La3WC3 (space group Cmcm)
functional: r2SCAN meta-GGA
computed band-gap energy (incl. SOC): 0.00 eV

CsNi(SeO$_4$)$_2$ (space group R$\bar{3}$)
functional: r2SCAN+U
magnetization M: 0.00 μB per atom

La2Bi (space group I4/mmm)
functional: r2SCAN+rVV10
principal EFG component V$_{zz}$ at the Bi site: 4.34 ×10²¹ V/m²
EFG asymmetry (Bi): 0.00
Bi quadrupolar coupling magnitude: 44.3 MHz
max. NQR freq. (Bi): 7.38 MHz

Th$_4$Cm$_3$O$_{14}$ (space group C2/m)
functional: r2SCAN shifted to the HSE06 gap
computed optical absorption onset relative to E$_g$: 0.12 eV
lowest photon energy with direct absorption coefficient α$_{dir}$ ≥ 10 μm⁻¹: 2.83 eV
direct absorption coefficient at 589 nm: 7.0 per μm
maximum theoretical PV efficiency for a 0.5-micrometer-thick absorber (direct absorption only): 29.1 %

Rh (space group Fm$\bar{3}$m)
functional: r2SCAN meta-GGA
stiffness coefficient c$_{11}$: 447 GPa
stiffness coefficient c$_{12}$: 202 GPa
stiffness coefficient c$_{44}$: 196 GPa
experiment: C11 = 413 GPa (fcc, 300 K), C12 = 194 GPa (single crystal), C44 = 184 GPa (single crystal)

ScIr$_4$Ga$_3$ (space group P4/mmm)
functional: r2SCAN meta-GGA
free-carrier plasma frequency: 3.78 eV
rms band velocity at the Fermi level: 5.82 ×10⁵ m/s
bulk resistivity × electron mean free path: 22.2 ×10⁻¹⁶ Ω m²
minimum unscreened plasma frequency: 3.38 eV
max. plasma freq.: 4.49 eV
best-axis ρλ: 13.7 ×10⁻¹⁶ Ω m²

Sr$_2$RhRuO$_6$ (space group R$\bar{3}$)
functional: r2SCAN meta-GGA
m$_h$ (∥ ab): 1.9 mₑ
hole mass parallel to the c-axis: 2.1 mₑ

CaNiIO$_6$ (space group P312)
functional: HSE06 hybrid DFT
highest Ni on-site moment magnitude within atom-centered spheres: 0.87 μ_B

KUTiTe5 (space group Pmma)
functional: r2SCAN+rVV10
U 6d partial density of states at the Fermi level per eV per U atom: 0.10
U 5f partial density of states at the Fermi level per eV per U atom: 0.92
Ti 3d partial density of states at the Fermi level per eV per Ti atom: 0.35
Te 5s partial density of states at the Fermi level per eV per Te atom: 0.008
Te 5p partial density of states at the Fermi level per eV per Te atom: 0.19

CaTi$_2$WO$_8$ (space group C2/m)
functional: r2SCAN meta-GGA
Ti 3d orbital occupancy per atom: 2.0
titanium 3d band centre (filled states only, valence band top at zero): -3.36 eV
W 5d orbital occupancy per atom: 3.0
tungsten 5d band centre (filled states only, valence band top at zero): -4.66 eV
O 2p orbital occupancy per atom: 4.9
oxygen 2p band centre (filled states only, valence band top at zero): -2.68 eV

Hf$_2$AgGa$_3$ (space group Cm)
functional: r2SCAN meta-GGA
Ga 4p orbital occupancy per atom: 2.4
band center ε_4p − E$_F$ of occupied Ga states: -3.57 eV

TiW$_7$ (space group R$\bar{3}$m)
functional: r2SCAN meta-GGA
Ti 3d orbital occupancy per atom: 2.9
band center ε_3d − E$_F$ of occupied Ti states: -1.69 eV
W 5d orbital occupancy per atom: 5.0
band center ε_5d − E$_F$ of occupied W states: -2.74 eV

Er$_3$NiGaS$_7$ (space group P6$_3$)
functional: r2SCAN meta-GGA
principal EFG component V$_{zz}$ at the Ni site: 1.09 ×10²¹ V/m²
EFG asymmetry (Ni): 0.00
Ni quadrupolar coupling magnitude: 4.28 MHz
max. NQR freq. (Ni): 2.14 MHz
principal EFG component V$_{zz}$ at the Ga site: -0.38 ×10²¹ V/m²
EFG asymmetry (Ga): 0.00

FePt$_6$Ag (space group P4/mmm)
functional: r2SCAN meta-GGA
remark: metallic, and in good metals electrons carry most of the heat
B/G: 3.21
longitudinal sound velocity: 4.24 km s⁻¹
shear sound velocity: 1.99 km s⁻¹
average sound velocity: 2.24 km s⁻¹
Θ$_D$: 269 K
glass limit of κ$_{lat}$: 0.75 W/m-K

SrCaZnSi$_3$ (space group Fmmm)
functional: r2SCAN meta-GGA
stiffness coefficient c$_{11}$: 160 GPa
stiffness coefficient c$_{12}$: 23.2 GPa
stiffness coefficient c$_{13}$: 48.7 GPa
stiffness coefficient c$_{22}$: 91.2 GPa
stiffness coefficient c$_{23}$: 27.0 GPa
stiffness coefficient c$_{33}$: 162 GPa

TiNb14Sn (space group P4/mmm)
functional: r2SCAN meta-GGA
principal EFG component V$_{zz}$ at the Ti site: -1.38 ×10²¹ V/m²
EFG asymmetry (Ti): 0.00
Ti quadrupolar coupling magnitude: 8.26 MHz
max. NQR freq. (Ti): 1.77 MHz
principal EFG component V$_{zz}$ at the Sn site: -0.93 ×10²¹ V/m²
EFG asymmetry (Sn): 0.00

Ag$_3$Zn$_3$Al (space group P6$_3$/m)
functional: r2SCAN meta-GGA
free-carrier plasma frequency: 7.62 eV
rms band velocity at the Fermi level: 12.2 ×10⁵ m/s
bulk resistivity × electron mean free path: 10.7 ×10⁻¹⁶ Ω m²
minimum unscreened plasma frequency: 7.35 eV
max. plasma freq.: 8.15 eV
best-axis ρλ: 9.72 ×10⁻¹⁶ Ω m²

ThHfFe2H6 (space group R-3m)
functional: HSE06 hybrid DFT
computed E$_g$: 1.42 eV

Y$_2$Ni$_3$AgGe$_4$ (space group P$\bar{4}$m2)
functional: r2SCAN meta-GGA
principal EFG component V$_{zz}$ at the Y site: 2.35 ×10²¹ V/m²
EFG asymmetry (Y): 0.30
principal EFG component V$_{zz}$ at the Ag site: -0.01 ×10²¹ V/m²

CsGeSbBr$_6$ (space group P312)
functional: r2SCAN+rVV10
average electron effective mass: 0.87 mₑ

Pd$_2$AuSb (space group P4/mmm)
functional: r2SCAN meta-GGA
density of states at the Fermi level: 0.36 per eV per atom

AlP$_3$ (space group R$\bar{3}$m)
functional: r2SCAN meta-GGA
imaginary part of the interband dielectric function at 3 eV: 22
imaginary part of the interband dielectric function at 5 eV: 19

LaAg$_2$Al$_4$ (space group Cmmm)
functional: r2SCAN meta-GGA
reflectance at 450 nm: 66 %
reflectance at 550 nm: 63 %
reflectance at 633 nm: 67 %
reflectance at 650 nm: 68 %

Mg$_7$Sn$_2$Bi$_2$ (space group Cmmm)
functional: r2SCAN meta-GGA
r²SCAN bandgap excluding SOC: 0.09 eV

LaAu$_{11}$Sn (space group C2/m)
functional: r2SCAN meta-GGA
Fermi-level density of states g(E$_F$) in the presence of SOC: 0.30 per eV per atom

SeS$_2$ (space group C2)
functional: r2SCAN+rVV10 shifted to the HSE06 gap
refractive index (589 nm, nearly ⊥ bc plane): 2.28
n$_b$(589 nm): 2.45
principal index of refraction at λ = 589 nm with vibration direction 5° from c: 3.39

Ca$_2$ScSbO$_6$ (space group P2$_1$/c)
functional: r2SCAN meta-GGA
electron effective mass at 4° from c*: 0.66 mₑ
m$_e$* along b: 0.79 mₑ
effective electron mass at 4° to the a direction: 1.0 mₑ

Sr$_2$La$_4$As$_3$O$_2$ (space group I4/mmm)
functional: r2SCAN+rVV10
average Bader volume per Sr atom: 21.4 Å^3
average Bader volume per La atom: 22.6 Å^3
average Bader volume per As atom: 41.3 Å^3
average Bader volume per O atom: 14.1 Å^3

TiFe$_6$Si$_6$ (space group P6/mmm)
functional: r2SCAN meta-GGA
enthalpy of formation: -0.35 eV/atom

C$_{14}$H$_{14}$N$_2$O$_2$S$_2$ (space group P$\bar{1}$)
functional: r2SCAN+rVV10
mean Bader effective charge Q$_B$ of C: 0.05 e
mean Bader effective charge Q$_B$ of H: 0.12 e
mean Bader effective charge Q$_B$ of O: -1.38 e
mean Bader effective charge Q$_B$ of N: -1.36 e
mean Bader effective charge Q$_B$ of S: 1.55 e

Na$_2$CrSe$_3$ (space group C2/m)
functional: r2SCAN meta-GGA
density of states at the Fermi level: 0.32 per eV per atom

TaWSe4 (space group Pm)
functional: r2SCAN+rVV10
average electron effective mass: 0.40 mₑ